Calculated properties

SnRuTe (100) (P2<sub>1</sub>/c, #14), outermost layer Te, subsurface Ru; r²SCAN; mean in-plane tensile surface stress: 1.2 N/m
perovskite YGaO3 (Pnma); r²SCAN; energy above hull (E<sub>hull</sub>): 31 meV per atom; atomisation energy per atom: 6.10 eV/atom; mass per unit volume: 6.25 g/cm3
tetradymite (Bi<sub>2</sub>Te<sub>2</sub>S), F<sub>Te</sub>, in the growth that favours it most; r2SCAN+rVV10 with HSE06 band edges (remark: further charges may be stable); formation energy at the VBM for charge state +1: 0.26 eV; formation energy at the VBM for charge state 0: 1.05 eV
CaPtSi (Pnma), (001) surface, ending in Ca over Pt; r²SCAN; surface energy per unit area: 1.25 J/m²
HoCo2In (Pmma), (100) surface, ending in half a plane of Co over HoCoIn; r²SCAN; surface energy per unit area: 1.51 J/m²
Pd₂CeSi₂ (#139), dilute Ni dopant; r²SCAN (remark: it replaces Pd); solution energy E<sub>sol</sub> at solute saturation: 0.21 eV; solute-induced volume change: -5.5 Å³ per solute atom
SrLa<sub>2</sub>O<sub>4</sub> (Fd-3m, #227), Cr<sub>La</sub>; HSE06; (3+/2+) CTL above the VBM: 0.12 eV; (3+/2+) CTL below the CBM: 5.02 eV; (2+/+) CTL above the VBM: 1.47 eV; (2+/+) CTL below the CBM: 3.67 eV; (+/0) CTL above the VBM: 2.08 eV; donor ionization energy (+/0): 3.06 eV
(Ga<sub>0.104</sub>Al<sub>0.896</sub>)<sub>2</sub>O<sub>3</sub> (R-3c, #167), random alloy; HSE06; computed fundamental gap including spin–orbit effects: 7.46 eV; computed direct band gap: 7.47 eV; computed bowing parameter b of the energy gap: 3.88 eV
SmPtSn (001) (Pnma, #62), outermost layer Sm, subsurface PtSn; r²SCAN; surface energy per unit area: 1.33 J/m²
Cr3Al (Pm-3n), (110) surface, ending in 2 Al over 2 Cr; r²SCAN; work function Φ: 4.32 eV
Ga2AlSb3 (I-4m2), Sb vacancy, site 2c at 0 0.5 0.25; r2SCAN+rVV10 with HSE06 band edges (remark: further charges may be stable); ZPL for capture of a valence-band hole (initial charge state -3): 0.87 eV; lattice relaxation energy for hole capture by the -3 charge state: 0.30 eV; mean phonon energy ħω for hole capture at q = -3: 12 meV; lower bound on the electron–phonon coupling strength (Huang–Rhys S) for hole capture at defect charge -3: 25.7; classical energy barrier for hole capture by multiphonon emission at charge -3: 0.26 eV; peak emission energy E<sub>em</sub> for hole capture at charge -3 (if radiative): 0.56 eV
zinc-blende indium(III) arsenide (F-43m, #216), Ca<sub>In</sub>; r2SCAN+rVV10 with HSE06 band edges; number of singly occupied orbitals in the 0 charge state: 1; number of singly occupied orbitals in the -1 charge state: 0.00
4H-silicon carbide, interstitial Zn diffusion, 2+ charge state; HSE06 (remark: this method missed its lab check); migration barrier in the (0 0 1) plane: 1.36 eV
Li8N2Te (I41md), interstitial N; r2SCAN with HSE06 band edges; (2+/+) CTL above the VBM: 0.24 eV; (2+/+) CTL below the CBM: 3.15 eV; (+/0) CTL above the VBM: 1.51 eV; donor ionization energy (+/0): 1.88 eV; acceptor ionization energy (0/-): 2.28 eV; (0/-) CTL below the CBM: 1.11 eV
lanthanum oxytelluride (I4/mmm, #139), Zr<sub>La</sub>, in the growth that favours it most; r2SCAN with HSE06 band edges; formation energy at the VBM for charge state +1: -1.06 eV; formation energy at the VBM for charge state 0: 0.77 eV; formation energy at the VBM for charge state -1: 3.50 eV
RbF·H<sub>2</sub>O (100) (Pnma, #62), outermost layer Rb, subsurface F, from the bulk band edges; r²SCAN; electron affinity: -0.57 eV
strontium orthoborate (0001) (R-3c, #167), outermost layer BO<sub>3</sub>, subsurface 3 Sr; r²SCAN; Δz of surface O (positive away from the slab center): -0.16 angstrom; Δz of surface B (positive away from the slab center): -0.14 angstrom
double perovskite strontium magnesium molybdate (001) (I4/m, #87), outermost layer Sr<sub>2</sub>O<sub>2</sub>, subsurface MgMoO<sub>4</sub>, from the bulk band edges; HSE06; VBM depth below vacuum: 5.42 eV
beta-gallia (C2/m, #12), F<sub>O</sub>-Fe<sub>Ga</sub> pair; HSE06; net spin magnetic moment m<sub>s</sub> at defect charge +2: 4 Bohr magnetons; net spin magnetic moment m<sub>s</sub> at defect charge +1: 5 Bohr magnetons; net spin magnetic moment m<sub>s</sub> at defect charge 0: 4 Bohr magnetons
ordered Hg<sub>0.5</sub>Cd<sub>0.5</sub>Te (P3m1, #156), Te<sub>Cd</sub>, in the growth that favours it most; r2SCAN+rVV10 with HSE06 band edges (remark: further charges may be stable); formation energy for E<sub>F</sub> in the middle of the band gap: 1.25 eV
half-Heusler ScNiBi (110), outermost layer ScNiBi, subsurface ScNiBi; r²SCAN; mean in-plane tensile surface stress: 1.1 N/m
ordered Mg<sub>0.75</sub>Zn<sub>0.25</sub>Se (P-43m, #215), Li<sub>Zn</sub>; r2SCAN+rVV10 with HSE06 band edges (remark: further charges may be stable); acceptor ionization energy (0/-): 0.81 eV; (0/-) CTL below the CBM: 2.44 eV
γ-ZrNiH<sub>3</sub>, neutral V<sub>Zr</sub>, Zr-rich; r²SCAN; unrelaxed defect formation energy: 3.94 eV
Cd4TeSe3 (Pmm2), Te vacancy, in the growth that favours it most; r2SCAN+rVV10 with HSE06 band edges (remark: further charges may be stable); formation energy at the VBM for charge state +2: 0.13 eV; formation energy at the VBM for charge state +1: 1.30 eV; formation energy at the VBM for charge state 0: 1.70 eV
MnCoAl<sub>2</sub> (100) (P4/mmm, #123), outermost layer MnAl, subsurface CoAl; r²SCAN; work function Φ: 4.61 eV
kesterite-type copper zinc tin sulfide, Li<sub>Zn</sub>, in the growth that favours it most; r2SCAN with HSE06 band edges; formation energy at the VBM for charge state 0: 0.86 eV; formation energy at the VBM for charge state -1: 0.92 eV
Li<sub>4</sub>Ca(BO<sub>3</sub>)<sub>2</sub> (Pnnm, #58), N<sub>O</sub>, site 4g at 0.25 0.86 0; r2SCAN with HSE06 band edges; 0–0 transition energy for electron capture starting from charge state 0: 3.46 eV; d<sub>FC</sub> (electron capture, initial charge state 0): 1.33 eV; mean phonon energy ħω for electron capture at q = 0: 94 meV; lower-bound estimate of the Huang–Rhys parameter S for electron trapping in charge state 0: 14.2; classical electron capture barrier for charge state 0: 0.85 eV; free-to-bound emission peak (radiative electron capture, initial q = 0): 2.13 eV
hafnium disulphide (Fd-3m, #227), Eu<sub>Hf</sub>; r2SCAN with HSE06 band edges (remark: further charges may be stable); 0–0 transition energy for electron capture starting from charge state 0: 1.05 eV; d<sub>FC</sub> (electron capture, initial charge state 0): 0.21 eV; free-to-bound emission peak (radiative electron capture, initial q = 0): 0.85 eV; PL FWHM (300 K, electron capture, initial charge 0): 0.24 eV
Sr<sub>5</sub>Ge<sub>2</sub>N<sub>6</sub> (C2/c, #15), N<sub>i</sub>; r2SCAN with HSE06 band edges (remark: further charges may be stable); acceptor ionization energy (0/-): 1.79 eV; (0/-) CTL below the CBM: 0.72 eV
orthorhombic cadmium diphosphide, neutral V<sub>P</sub>, site 4a at 0.01 0.73 0.15, P-rich; r²SCAN; unrelaxed defect formation energy: 2.68 eV; change in net magnetisation: 1 Bohr magnetons
MnFeCo2 (P4/mmm), (101) surface, ending in half a plane of Fe over Co; r²SCAN; Δz of surface Fe (positive away from the slab center): -0.10 angstrom
2H-tungsten telluride, Nb<sub>W</sub>, in the growth that favours it most; r2SCAN+rVV10 with HSE06 band edges (remark: further charges may be stable); formation energy at the VBM for charge state 0: 0.41 eV; formation energy at the VBM for charge state -1: 0.48 eV